Formula & Space group & Theory & Calculated band gap [eV] \\
\hline
FeNi5 & Cmmm & HSE06 & 0.00 \\
SrGeF & C2/m & GW (G₀W₀@r²SCAN) & 1.39 \\